First-principles data

rMS-RPBEl run on Mg2InRu3Ir3Sn3 (space group No. 44) (remark: doubtful: it includes the strain energy of another functional's geometry) finished: energy of mixing ΔE_mix (reference states: MgRuIrSn and InRuIrSn, both in space group F-43m) = -31.04 meV per atom